Relaxed structures from a DFT study of CH3OH adsorbed on Mo(321) precovered with 10.8 F per nm²

They can include metastable forms and reference structures, such as a clean host or a free molecule. Learned potentials proposed many of the starting structures, and made any amorphous part.

A slab (CF12H4Mo66O), relaxed in rev-vdW-DF2 with the first 30 atoms held:
84
Lattice="9.9571 0 0 -1.9914 11.1768 0 0 0 25" pbc="T T F"
Mo 0 0 6
Mo 7.966 1.863 6
Mo 5.974 3.726 6
Mo 3.983 5.588 6
Mo 1.991 7.451 6
Mo 0 9.314 6
Mo 2.987 0.532 6.841
Mo 0.996 2.395 6.841
Mo 8.961 4.258 6.841
Mo 6.97 6.121 6.841
Mo 4.978 7.983 6.841
Mo 2.987 9.846 6.841
Mo 5.974 1.065 7.683
Mo 3.983 2.927 7.683
Mo 1.991 4.79 7.683
Mo 0 6.653 7.683
Mo 7.966 8.516 7.683
Mo 5.974 10.379 7.683
Mo 8.961 1.597 8.525
Mo 6.97 3.46 8.525
Mo 4.978 5.322 8.525
Mo 2.987 7.185 8.525
Mo 0.996 9.048 8.525
Mo -0.996 10.911 8.525
Mo 3.983 0.266 9.366
Mo 1.991 2.129 9.366
Mo 0 3.992 9.366
Mo 7.966 5.854 9.366
Mo 5.974 7.717 9.366
Mo 3.983 9.58 9.366
Mo 6.996 0.812 10.218
Mo 5.005 2.668 10.215
Mo 3.02 4.53 10.191
Mo 1.015 6.405 10.204
Mo -0.972 8.262 10.216
Mo 6.989 10.125 10.211
Mo 0.041 1.317 11.103
Mo 8.011 3.166 11.081
Mo 6.03 5.037 11.101
Mo 4.036 6.895 11.081
Mo 2.036 8.774 11.076
Mo 0.047 10.625 11.092
Mo 3.007 1.884 11.846
Mo 1.008 3.73 11.848
Mo 4.996 -0.001 11.864
Mo -0.975 5.59 11.88
Mo 6.986 7.467 11.86
Mo 4.993 9.325 11.851
Mo 1.966 6.026 12.639
Mo 5.94 2.272 12.742
Mo 3.948 4.17 12.744
Mo -0.008 7.872 12.743
Mo 7.937 9.729 12.749
Mo 7.941 0.41 12.752
Mo 1.033 1.134 13.501
Mo 7.016 4.897 13.517
Mo 4.967 6.752 13.519
Mo 3.024 8.553 13.54
Mo 1.045 10.485 13.526
Mo 9.068 3.023 13.626
Mo 2.07 3.454 14.315
Mo -0.003 5.304 14.338
Mo 3.984 1.528 14.374
Mo 7.987 7.128 14.371
Mo 5.986 8.983 14.354
Mo 3.983 10.843 14.373
F 9.049 1.177 14.642
F 7.026 3.084 14.602
F 5.07 4.975 14.671
F 1.108 8.721 14.677
F -0.899 10.553 14.663
F 3.46 7.165 15.177
H 2.498 5.955 15.556
F -0.416 3.654 15.657
O 1.839 5.216 15.768
F 5.211 0.846 15.901
F 3.163 2.686 15.913
F -0.758 6.449 15.916
F 7.18 8.266 15.898
F 5.173 10.11 15.899
C 1.716 5.1 17.232
H 0.956 4.34 17.424
H 2.691 4.795 17.629
H 1.401 6.073 17.624

A slab (CF12H4Mo66O), relaxed in rev-vdW-DF2 with the first 30 atoms held:
84
Lattice="9.9571 0 0 -1.9914 11.1768 0 0 0 25" pbc="T T F"
Mo 0 0 6
Mo 7.966 1.863 6
Mo 5.974 3.726 6
Mo 3.983 5.588 6
Mo 1.991 7.451 6
Mo 0 9.314 6
Mo 2.987 0.532 6.841
Mo 0.996 2.395 6.841
Mo 8.961 4.258 6.841
Mo 6.97 6.121 6.841
Mo 4.978 7.983 6.841
Mo 2.987 9.846 6.841
Mo 5.974 1.065 7.683
Mo 3.983 2.927 7.683
Mo 1.991 4.79 7.683
Mo 0 6.653 7.683
Mo 7.966 8.516 7.683
Mo 5.974 10.379 7.683
Mo 8.961 1.597 8.525
Mo 6.97 3.46 8.525
Mo 4.978 5.322 8.525
Mo 2.987 7.185 8.525
Mo 0.996 9.048 8.525
Mo -0.996 10.911 8.525
Mo 3.983 0.266 9.366
Mo 1.991 2.129 9.366
Mo 0 3.992 9.366
Mo 7.966 5.854 9.366
Mo 5.974 7.717 9.366
Mo 3.983 9.58 9.366
Mo 6.998 0.815 10.198
Mo 5.002 2.667 10.214
Mo 3.009 4.533 10.218
Mo 1.018 6.401 10.21
Mo -0.975 8.27 10.214
Mo 6.993 10.127 10.208
Mo 0.049 1.305 11.094
Mo 8.013 3.171 11.09
Mo 6.019 5.032 11.091
Mo 4.032 6.889 11.093
Mo 2.04 8.753 11.091
Mo 0.046 10.618 11.091
Mo -0.978 5.612 11.843
Mo 6.99 7.469 11.849
Mo 5 9.326 11.842
Mo 4.984 0.005 11.869
Mo 2.999 1.873 11.867
Mo 1.012 3.733 11.855
Mo 7.929 0.407 12.731
Mo 5.941 2.28 12.726
Mo 3.957 4.122 12.748
Mo 1.96 5.986 12.74
Mo -0.031 7.87 12.746
Mo 7.955 9.73 12.762
Mo 0.989 1.119 13.521
Mo 8.981 3.052 13.522
Mo 6.997 4.895 13.524
Mo 4.999 6.756 13.524
Mo 3.054 8.594 13.519
Mo 1.095 10.479 13.514
Mo 4.049 10.862 14.348
Mo 3.952 1.528 14.37
Mo 1.969 3.38 14.374
Mo 0 5.251 14.368
Mo 7.959 7.097 14.37
Mo 5.972 8.968 14.372
F 8.963 1.288 14.636
F 7.04 3.111 14.635
F 1.08 8.625 14.588
F 5.066 4.979 14.657
F 3.069 6.825 14.669
F -1.363 10.57 14.756
F 5.386 0.986 15.815
F 3.199 2.734 15.896
F 1.19 4.537 15.909
F -0.769 6.427 15.902
F 7.16 8.229 15.912
F 5.174 10.098 15.925
O 0.893 10.971 15.948
H -0.087 10.901 15.972
H 2.528 10.15 16.913
H 1.018 9.185 17.047
C 1.443 10.197 17.052
H 1.219 10.716 17.994

A slab (CF12H4Mo66O), relaxed in rev-vdW-DF2 with the first 30 atoms held:
84
Lattice="9.9571 0 0 -1.9914 11.1768 0 0 0 25" pbc="T T F"
Mo 0 0 6
Mo 7.966 1.863 6
Mo 5.974 3.726 6
Mo 3.983 5.588 6
Mo 1.991 7.451 6
Mo 0 9.314 6
Mo 2.987 0.532 6.841
Mo 0.996 2.395 6.841
Mo 8.961 4.258 6.841
Mo 6.97 6.121 6.841
Mo 4.978 7.983 6.841
Mo 2.987 9.846 6.841
Mo 5.974 1.065 7.683
Mo 3.983 2.927 7.683
Mo 1.991 4.79 7.683
Mo 0 6.653 7.683
Mo 7.966 8.516 7.683
Mo 5.974 10.379 7.683
Mo 8.961 1.597 8.525
Mo 6.97 3.46 8.525
Mo 4.978 5.322 8.525
Mo 2.987 7.185 8.525
Mo 0.996 9.048 8.525
Mo -0.996 10.911 8.525
Mo 3.983 0.266 9.366
Mo 1.991 2.129 9.366
Mo 0 3.992 9.366
Mo 7.966 5.854 9.366
Mo 5.974 7.717 9.366
Mo 3.983 9.58 9.366
Mo 6.989 0.814 10.217
Mo 4.999 2.68 10.226
Mo 3.016 4.54 10.219
Mo 1.021 6.404 10.206
Mo -0.966 8.26 10.208
Mo 6.989 10.127 10.208
Mo 0.046 1.312 11.088
Mo 8.011 3.175 11.093
Mo 6.01 5.044 11.088
Mo 4.02 6.912 11.073
Mo 2.039 8.774 11.085
Mo 0.054 10.624 11.083
Mo 5.003 0.012 11.858
Mo 3.005 1.885 11.863
Mo 1.014 3.733 11.869
Mo -0.997 5.598 11.852
Mo 6.984 7.469 11.853
Mo 4.995 9.323 11.864
Mo 7.926 0.422 12.736
Mo 1.964 6.007 12.691
Mo 7.943 9.742 12.728
Mo 5.937 2.312 12.766
Mo 3.967 4.188 12.767
Mo -0.023 7.87 12.758
Mo 0.986 1.142 13.491
Mo 9.003 3.02 13.519
Mo 7.002 4.894 13.48
Mo 4.997 6.728 13.52
Mo 1.042 10.466 13.537
Mo 3.06 8.579 13.56
Mo 8.036 7.166 14.313
Mo 6.008 9.056 14.344
Mo 3.907 1.447 14.367
Mo 1.988 3.449 14.381
Mo 0.037 5.267 14.36
Mo 3.984 10.871 14.379
F 7.048 3.12 14.648
F 9.062 1.258 14.67
F 1.14 8.702 14.674
F -0.876 10.567 14.657
F 3.56 7.209 15.148
F 6.065 5.747 15.188
O 3.625 4.595 15.515
H 3.386 5.556 15.525
F 7.25 8.358 15.831
F 5.2 0.872 15.902
F 2.753 2.152 15.92
F -0.798 6.383 15.883
F 5.234 10.202 15.887
F 1.007 4.413 15.97
H 4.909 3.438 16.677
C 4.209 4.268 16.818
H 4.754 5.15 17.171
H 3.411 3.984 17.513

A slab (CF12H4Mo66O), relaxed in rev-vdW-DF2 with the first 30 atoms held:
84
Lattice="9.9571 0 0 -1.9914 11.1768 0 0 0 25" pbc="T T F"
Mo 0 0 6
Mo 7.966 1.863 6
Mo 5.974 3.726 6
Mo 3.983 5.588 6
Mo 1.991 7.451 6
Mo 0 9.314 6
Mo 2.987 0.532 6.841
Mo 0.996 2.395 6.841
Mo 8.961 4.258 6.841
Mo 6.97 6.121 6.841
Mo 4.978 7.983 6.841
Mo 2.987 9.846 6.841
Mo 5.974 1.065 7.683
Mo 3.983 2.927 7.683
Mo 1.991 4.79 7.683
Mo 0 6.653 7.683
Mo 7.966 8.516 7.683
Mo 5.974 10.379 7.683
Mo 8.961 1.597 8.525
Mo 6.97 3.46 8.525
Mo 4.978 5.322 8.525
Mo 2.987 7.185 8.525
Mo 0.996 9.048 8.525
Mo -0.996 10.911 8.525
Mo 3.983 0.266 9.366
Mo 1.991 2.129 9.366
Mo 0 3.992 9.366
Mo 7.966 5.854 9.366
Mo 5.974 7.717 9.366
Mo 3.983 9.58 9.366
Mo 6.995 0.813 10.213
Mo 5.003 2.675 10.206
Mo 3.011 4.538 10.206
Mo 1.019 6.4 10.213
Mo -0.971 8.262 10.216
Mo 6.993 10.128 10.21
Mo 0.046 1.307 11.099
Mo 8.016 3.166 11.102
Mo 6.026 5.031 11.091
Mo 4.03 6.892 11.092
Mo 2.038 8.755 11.09
Mo 0.044 10.618 11.094
Mo 4.991 0.013 11.845
Mo 3.003 1.875 11.843
Mo 6.989 7.469 11.848
Mo 4.995 9.325 11.848
Mo 1.006 3.743 11.861
Mo -0.972 5.598 11.869
Mo 7.933 0.398 12.74
Mo 5.936 2.262 12.736
Mo 3.953 4.127 12.734
Mo 1.97 6.001 12.73
Mo -0.02 7.851 12.745
Mo 7.936 9.718 12.743
Mo 1.025 1.163 13.521
Mo 6.984 4.896 13.513
Mo 5.006 6.749 13.525
Mo 3.01 8.62 13.521
Mo 1.023 10.475 13.52
Mo 9.009 3.016 13.55
Mo 2.036 3.408 14.346
Mo 3.976 1.513 14.37
Mo -0.046 5.242 14.391
Mo 7.953 7.121 14.37
Mo 5.966 8.97 14.371
Mo 3.981 10.831 14.366
F 9.036 1.214 14.648
F 6.979 3.077 14.597
F 3.079 6.84 14.644
F 5.065 4.982 14.68
F 1.082 8.704 14.661
F -0.91 10.564 14.66
F 1.451 4.724 15.837
F 5.195 0.821 15.9
F 3.186 2.659 15.912
F -0.718 6.552 15.882
F 7.152 8.251 15.915
F 5.18 10.124 15.906
O 9.051 3.782 16.262
H -0.05 3.753 16.733
H 7.076 4.217 16.66
C 8.01 4.109 17.221
H 8.247 5.048 17.737
H 7.904 3.282 17.937
